DFT results

BaSrBiAsO6 (space group R3) was studied in DFT-HSE06, where its formation energy equals -1.93 eV per atom.
Within PBEsol+SOC, SrTaN2 (space group R-3m) (remark: doubtful: it includes the strain energy of another functional's geometry) is found to have a formation energy of -1.18 eV per atom.
AuIrS2 (space group R-3m) was studied in DFT-PBEsol, where its formation energy equals -0.36 eV per atom.
Sn4PbGeSi2 (space group I-4) was studied in DFT (LDA), where its formation energy equals 0.13 eV per atom.
Within DFT-PBEsol, Heusler HfPd2In is found to have a formation energy of -0.72 eV per atom.
ordered Ga0.2Al0.8As (space group I-4m2) was studied in TPSS (remark: doubtful: it includes the strain energy of another functional's geometry), where its formation energy equals -0.46 eV per atom.
Within vdW-DF2, Zn3Y6Al2In (space group Immm) (remark: doubtful: it includes the strain energy of another functional's geometry) is found to have a formation energy of -0.41 eV per atom.
AgAlSiSe4 (space group I-4) was studied in DFT-r2SCAN, where its formation energy equals -0.64 eV per atom.
Within DFT-PBEsol, GeSi4C (space group Cm) is found to have a formation energy of 0.18 eV per atom.
Measurements on MgMoO4 (monoclinic, C2/m) find a formation enthalpy of -1400.4 kJ/mol (298 K). wolframite-type MgMoO4 was studied in r²SCAN+rVV10, where its formation energy equals -2.53 eV per atom.
Within DFT-r2SCAN, Al3Ga2N4P (space group Imm2) is found to have a formation energy of -0.96 eV per atom.
Within DFT-r2SCAN, MgPb2Sn2S5 (space group Imm2) is found to have a formation energy of -0.73 eV per atom.
In2Mg (space group I4/mcm) was studied in DFT-HSE06, where its formation energy equals -0.02 eV per atom.
Within DFT-PBEsol, ZrRhAs (space group F-43m) is found to have a formation energy of -1.04 eV per atom.
ordered CdS0.25Se0.5Te0.25 (space group Cmmm) was studied in DFT-HSE06, where its formation energy equals -0.54 eV per atom.
L12 AuAg3 (space group Pm-3m) was studied in DFT-HSE06, where its formation energy equals -0.05 eV per atom.
Hf2AlB6 (space group P6/mmm) was studied in DFT-HSE06, where its formation energy equals -0.67 eV per atom.
K2NbRuO6 (space group Fm-3m) was studied in DFT-PBEsol, where its formation energy equals -1.98 eV per atom.
ZnAl2SeTe3 (space group P1) was studied in DFT-r2SCAN, where its formation energy equals -0.67 eV per atom.
Within DFT (LDA), TaNiGa (space group P-6m2) is found to have a formation energy of -0.34 eV per atom.
Experimentally, Li2O (fluorite type, Fm-3m) has a formation enthalpy of -142.4 kcal/mol (298 K). Li2O (space group P42/mnm) was studied in DFT-r2SCAN, where its formation energy equals -1.91 eV per atom.
NaTaSe2 (space group P-6m2) was studied in RPA@r²SCAN, where its formation energy equals -1.09 eV per atom.
AgSn2 (space group R-3m) was studied in DFT-r2SCAN, where its formation energy equals 0.12 eV per atom.
Within DFT-HSE06, ordered Zr2Ni2Al0.5Ga0.5Sb (space group I-4) is found to have a formation energy of -0.83 eV per atom.
In experiments on GeTe (R3m), the formation enthalpy is -7.8 kcal/mol (298 K). Within MACE-MPA-0 (machine-learned potential), GeTe (space group Cmcm) (remark: doubtful: it includes the strain energy of another functional's geometry) is found to have a formation energy of -0.06 eV per atom.
MgAl2B6 (space group P6/mmm) was studied in DFT (LDA) (remark: doubtful: it includes the strain energy of another functional's geometry), where its formation energy equals -0.09 eV per atom.
Ni4N (space group Pm-3m) was studied in DFT-r2SCAN, where its formation energy equals 0.09 eV per atom.
Rh2Cd3In (space group Fmmm) was studied in MACE-MPA-0 (machine-learned potential), where its formation energy equals -0.24 eV per atom.
FeAuNi (space group I4mm) was studied in RPA@PBEsol (remark: doubtful: it includes the strain energy of another functional's geometry), where its formation energy equals 0.05 eV per atom.
Within DFT-r2SCAN, AgScO2 (space group P63/mmc) is found to have a formation energy of -2.53 eV per atom.
MgAgAl (space group Cmcm) was studied in DFT (LDA) (remark: doubtful: it includes the strain energy of another functional's geometry), where its formation energy equals -0.15 eV per atom.
SrYSi (space group P4/nmm) was studied in DFT-PBEsol, where its formation energy equals -0.45 eV per atom.